DFT results

We ran rev-vdW-DF2//r²SCAN+rVV10 on the reaction O-SiH3* + H2O → O-SiH2(OH)* + H2 (co-reactant's ligand exchange; following O-H* + SiH3(NiPr2) → O-SiH3* + HNiPr2; the grafted Si is bonded to one O of the surface) on hydroxylated (101) surface of α-cristobalite SiO₂, 4.9 OH nm⁻², all single silanols (1.63 nm² supercell) (remark: r2SCAN+rVV10 missed its lab check on barriers) and found that its barrier height referenced to the adsorbed state is 1.24 eV, its transition-state energy relative to the separated reactants is 0.57 eV and its energy barrier of the reverse surface reaction, from adsorbed products is 1.93 eV.